First-principles data

AlN(10-10), starting from the clean surface, with 3.2 N per nm² each exchanged for 3 Cl, 0.93 nm² slab cell by r²SCAN+rVV10 → valence band maximum of the slab's upper half relative to vacuum -7.65 eV, local LUMO energy in the slab's upper half (vacuum level as zero) -2.90 eV
rearranged form of bare monoclinic HfO2(001), 1.05 nm² slab cell by r²SCAN+rVV10 → valence band maximum of the slab's upper half relative to vacuum -8.09 eV, local LUMO energy in the slab's upper half (vacuum level as zero) -3.24 eV
hydroxyl-terminated cubic bixbyite In2O3(111) carrying 3.4 bridging OH groups per nm², after 0.6 OH groups per nm² were each replaced by one F, 1.78 nm² slab cell by r²SCAN+rVV10 → valence band maximum of the slab's upper half relative to vacuum -6.02 eV, local LUMO energy in the slab's upper half (vacuum level as zero) -4.25 eV
a rearranged form of bare β-Si3N4(0001), after replacing 2.7 N per nm² by 3 F each, 1.50 nm² cell by HSE06//r²SCAN+rVV10 (remark: a rebuilt layer, which a real surface needn't reach; this coverage is unstable against its neighbours, or a lower structure was missed) → valence band maximum of the slab's upper half relative to vacuum -8.10 eV, local LUMO energy in the slab's upper half (vacuum level as zero) -2.22 eV
initially bare wurtzite ZnO(10-10), after adsorbing 3.0 HBr per nm², 1.34 nm² cell by r²SCAN+rVV10 → valence band maximum of the slab's upper half relative to vacuum -6.74 eV, local LUMO energy in the slab's upper half (vacuum level as zero) -4.99 eV
rearranged configuration of a-SiO2 with free surface OH after HF adsorption at 5.5 molecules/nm², 1.45 nm² slab cell by HSE06//r²SCAN+rVV10 (remark: a rebuilt layer, which a real surface needn't reach; one patch of a glass that a learned potential made) → valence band maximum of the slab's upper half relative to vacuum -9.46 eV, local LUMO energy in the slab's upper half (vacuum level as zero) -1.87 eV
initially bare bixbyite Y2O3(111) surface after replacement of 1.5 O/nm² with Cl (2 Cl per O replaced), 1.94 nm² slab cell by HSE06//r²SCAN+rVV10 → valence band maximum of the slab's upper half relative to vacuum -7.63 eV, local LUMO energy in the slab's upper half (vacuum level as zero) -1.92 eV
HCl/anatase-TiO2(101) (coverage 5.2 nm⁻², clean starting surface), 1.16 nm² slab cell by HSE06//r²SCAN+rVV10 → valence band maximum of the slab's upper half relative to vacuum -8.72 eV, local LUMO energy in the slab's upper half (vacuum level as zero) -5.42 eV
rearranged OH-terminated amorphous InGaZnO4 after adsorption of 5.2 HCl/nm², 1.16 nm² slab cell by r²SCAN+rVV10 (remark: a rebuilt layer, which a real surface needn't reach; one patch of a glass that a learned potential made) → valence band maximum of the slab's upper half relative to vacuum -7.72 eV, local LUMO energy in the slab's upper half (vacuum level as zero) -4.90 eV
initially bare InP(110), after adsorbing 0.7 HBr per nm², 1.47 nm² cell by r²SCAN+rVV10 (remark: this method missed its lab check on level shifts) → valence band maximum of the slab's upper half relative to vacuum -5.71 eV, local LUMO energy in the slab's upper half (vacuum level as zero) -4.24 eV
GaN(0001), with OH on three in four of the top Ga atoms and H2O on the rest, after replacing 1.0 OH per nm² by F, 1.05 nm² cell by r²SCAN+rVV10 (remark: the polar slab has an unscreened field; the starting surface has a lower form) → valence band maximum of the slab's upper half relative to vacuum -6.70 eV, local LUMO energy in the slab's upper half (vacuum level as zero) -3.22 eV
hydroxylated monoclinic ZrO2(-111), with 4.5 bridging OH per nm², after replacing 1.5 OH per nm² by F, 1.33 nm² cell by HSE06//r²SCAN+rVV10 → valence band maximum of the slab's upper half relative to vacuum -7.37 eV, local LUMO energy in the slab's upper half (vacuum level as zero) -1.87 eV
mixed H/F-terminated Si(111), made from the one-H-per-top-Si-atom surface by replacing 0.9 H per nm² with F, 1.15 nm² slab cell by HSE06//r²SCAN+rVV10 (remark: r2SCAN+rVV10 missed its lab check on level shifts) → valence band maximum of the slab's upper half relative to vacuum -5.36 eV, local LUMO energy in the slab's upper half (vacuum level as zero) -3.66 eV
initially clean Ge(100)-p(2×2) with buckled dimers after adsorption of 1.6 O atoms per nm², 1.28 nm² slab cell by HSE06//r²SCAN+rVV10 (remark: a rebuilt layer, which a real surface needn't reach; r2SCAN+rVV10 missed its lab check on level shifts) → valence band maximum of the slab's upper half relative to vacuum -5.34 eV, local LUMO energy in the slab's upper half (vacuum level as zero) -4.35 eV
Cl-terminated Si0.5Ge0.5(100)-(2×1) (one Cl per dimer atom) after adsorption of 6.5 O atoms/nm², 1.23 nm² slab cell by r²SCAN+rVV10 (remark: a rebuilt layer, which a real surface needn't reach; one random arrangement of the alloy; this method missed its lab check on level shifts) → valence band maximum of the slab's upper half relative to vacuum -6.09 eV, local LUMO energy in the slab's upper half (vacuum level as zero) -4.63 eV
4H-SiC(0001) slab with each top Si singly terminated by OH, after one-for-one replacement of OH with F to a coverage of 3.1 F/nm², 0.98 nm² slab cell by HSE06//r²SCAN+rVV10 (remark: on the hexagonally stacked one of this polytype's two terraces; r2SCAN+rVV10 missed its lab check on level shifts; the starting surface has a lower form) → valence band maximum of the slab's upper half relative to vacuum -6.95 eV, local LUMO energy in the slab's upper half (vacuum level as zero) -3.43 eV
HF-adsorbed hydroxylated β-Ga2O3(010) (4.4 HF/nm² on a surface with 5.8 terminal and 5.8 bridging OH/nm²), 1.37 nm² slab cell by r²SCAN+rVV10 → valence band maximum of the slab's upper half relative to vacuum -6.99 eV, local LUMO energy in the slab's upper half (vacuum level as zero) -3.48 eV
initially bare a-Al2O3 with 2.7 HCl adsorbed per nm², 1.11 nm² slab cell by HSE06//r²SCAN+rVV10 (remark: a rebuilt layer, which a real surface needn't reach; one patch of a glass that a learned potential made) → valence band maximum of the slab's upper half relative to vacuum -8.39 eV, local LUMO energy in the slab's upper half (vacuum level as zero) -2.78 eV
initially bare GaAs(110), after adsorbing 0.7 HF per nm², 1.35 nm² cell by HSE06//r²SCAN+rVV10 (remark: r2SCAN+rVV10 missed its lab check on level shifts) → valence band maximum of the slab's upper half relative to vacuum -5.55 eV, local LUMO energy in the slab's upper half (vacuum level as zero) -4.07 eV